We ran PBEsol on HSE06 geometries on Nb on Al's site in alpha-Al2O3 (space group R-3c) (charge 0, spin 1, about C3 symmetry, nucleus: Nb with 6 O at 2.04 to 2.13 Å, part of the defect and with the most spin) (remark: not checked against measurements) and found that its ⁹³Nb quadrupolar coupling constant (CQ) is -126 MHz. When an yttrium atom occupying a hafnium lattice site adjacent to a niobium atom occupying a hafnium lattice site in monoclinic HfO2 (charge -1, spin 1/2, about C1 symmetry, nucleus: Nb with 7 O at 2.00 to 2.26 Å, part of the defect and with the most spin) is calculated with DD-PBE0 on HSE06 geometries (remark: not checked against measurements), the ⁹³Nb quadrupolar coupling constant (CQ) is -115 MHz. We ran DD-PBE0 on HSE06 geometries on a vacant oxygen site adjacent to a niobium atom occupying a zirconium lattice site in monoclinic ZrO2 (charge -2, spin 1/2, on the O site with 4 Zr at a mean 2.21 Å, about C1 symmetry, nucleus: Nb with 6 O at 2.07 to 2.36 Å, part of the defect and with the most spin) (remark: not checked against measurements) and found that its ⁹³Nb quadrupolar coupling constant (CQ) is -19.2 MHz.